orthorhombic RaSrAuSi3 [Fmmm] by r2SCAN meta-GGA -> net magnetic moment μ 0.00 μB per atom
tetragonal TlAg16B15Se32 (100) [I-4] by r2SCAN meta-GGA (remark: perhaps lowered by a distortion) -> specific surface energy 0.45 J/m^2
orthorhombic GaAl2N3 (110) [Cmc21] by r2SCAN meta-GGA -> specific surface energy 2.25 J/m^2
triclinic Zr3Mn2Ni4 (10-4) [P-1] by r2SCAN meta-GGA -> specific surface energy 2.19 J/m^2